| compound | system | method | remark | lowest deposition temperature within the ALD window, scanned from 50 to 400 °C [°C] |
|---|---|---|---|---|
| thermal-mode ALD Rh on Rh(211) (precursor: Rh(2,4-pentanedionate)(CO)2, co-reactant: H2O) | doses: 10 Pa for 2 s then 100 Pa for 10 s, with 5 s purges, acac: acetylacetonate | a mean-field microkinetic model on RPBE//rev-vdW-DF2 (worse than guessing on published processes) | this model missed its lab check; every site acts as a step edge in the model; the precursor already loosens a ligand as it lands; the model has no sink for the precursor's carbon, so any that stays limits growth; saturation is unsure, as dense layers rebuild the surface | 175 |